Calculated properties

Crystal, Method, Remark, Result
"Si(001) contacted by Y3Si5, with segregated In", r²SCAN with HSE06 band edges, this method failed its lab check, Schottky barrier Φ_n 0.29 eV; Schottky barrier Φ_p 0.82 eV
Fm-3m NaF(100) on I-42d AgGaSe2(110), r²SCAN+rVV10 with HSE06 band edges, -, valence band offset of NaF with respect to AgGaSe2 -3.85 eV; conduction band offset of NaF with respect to AgGaSe2 3.60 eV
RbNdO2(10-14) with a ScPd3(110) overlayer, r²SCAN+rVV10, -, minimum atom–atom distance between film and substrate 2.07 Å; interfacial dipole 3.11 eV
Ir(111)/fluorite-structured CaF2(111) interface, r²SCAN+rVV10, -, equilibrium interface separation d_eq 2.32 Å
KNbO3/Ba0.5Pb0.5TiO3 on KTaO3(001), a dielectric-dependent hybrid+SOC, -, valence band offset of KNbO3 with respect to Ba0.5Pb0.5TiO3 -0.673 eV; computed band gap E_g of KNbO3 2.902 eV; computed band gap E_g of Ba0.5Pb0.5TiO3 2.585 eV
bilayer with MoTe2 on top of WTeS, r²SCAN+rVV10 with HSE06 band edges, -, conduction band offset of MoTe2 with respect to WTeS 0.586 eV
InSe(0001) (P-6m2) on a Zn3Mo2O9(001) substrate, r²SCAN+rVV10 with HSE06 band edges, -, valence band offset of InSe with respect to Zn3Mo2O9 1.33 eV; conduction band offset of InSe with respect to Zn3Mo2O9 -1.97 eV
Cu(001) on LaPO4(010) (monazite structure), r²SCAN+rVV10, this method failed a lab check: a work of adhesion's change between two substrates, work of separation W_sep 0.67 J/m²; interfacial work of adhesion (bounded above by 2γ of the metal) 0.67 J/m²; contact angle θ 132 °